Simulation summary

r2SCAN meta-GGA predicts that an O atom (bonded to 3 Ga; 2.98 Å from the defect) at interstitial H (charge -1; as H on metal; nearest metals Ga at 1.6 Å, Zn at 2.0 Å, Zn at 2.4 Å, Ga at 3.1 Å and Zn at 3.1 Å) in a-InGaZnO4 model prepared by cooling at 3 K/ps (remark: not checked against measurements; a learned potential made the glass; usually not the lowest form at this charge; without the cell's charged background, about 0.2 eV higher per unit of positive charge; with the core hole its sign may differ) has an O 1s binding energy shift in the initial-state approximation, relative to the O mean in the pristine film of 0.08 eV and a ΔEB(O 1s, initial state) with respect to the same site in the defect-free cell of -0.13 eV.
DFT (PBEsol) gives polar orthorhombic (Pca21) HfO2 ((101) film at -3% biaxial strain, uniform polarization reversal with oxygen crossing the cation planes, through Pbcm) (remark: not checked against measurements) a ferroelectric switching energy barrier of 134.8 meV per formula unit and a ferroelectric polarization Ps along c, half of the total reversal 2P_s of 66.1 μC/cm².